Simulation summary

| crystal | case | method | remark | result |
|---|---|---|---|---|
| MFM capacitor at V = 0 (film: Pca21 HfO2 (001), both electrodes: Mo (110)) | 8 cation planes thick, bcc Mo strained to fit the film, abrupt single-domain model, polarization counted from cubic fluorite, with 1/2 H added for each outermost cation at its top interface, polarized toward the top interface, at the interface that the polarization points toward | r2SCAN+rVV10 | not checked against measurements | signed distance from the film's outermost cation plane to its outermost oxygen atom (outward positive) 0.82 Å |
| bare Ir(111) | band of the rock of CH3 bonded to O (2 modes per cell) at the reacting site before the step OMe* + H* → MeOH (earlier: MeOH dissociates at a bond to H), 1.0 nm² cell | r2SCAN+rVV10 | such values missed their lab check in r2SCAN+rVV10 | position of the band's lowest-lying mode in the harmonic approximation 1104 1/cm; highest harmonic normal-mode frequency within the band 1135 1/cm |